First-principles data

According to r²SCAN, a neutral Ru monovacancy (V_{Ru}) (11-fold site) in ZrRu6P4 in P-6m2 (supercell size: 33 atoms) has an average outward displacement of the defect's nearest neighbors of -0.066 Å and a largest host-atom relaxation distance of 0.248 Å.
According to PBEsol+U, B substituting for Si in Zn2GeSiP4 in I-4 (1 in 4) has a calculated widest gap in the density of states around EF of 1.079 eV and a calculated highest occupied to lowest unoccupied eigenvalue gap of 0.000 eV.
At the r²SCAN level, a Cl substitutional on S (Cl_{S}) (site 2 of 3) in Pb2SSe in Pm (1 out of 6) (remark: doubtful: it includes the strain energy of another functional's geometry) shows an energy of substitution of -0.21 eV.
According to GGA-PBEsol, Zr3FeCu (100) in C2/m (slab thickness = 15.7 Å) has a DOS within ~0.2 eV of EF of 0.990 states/eV per atom.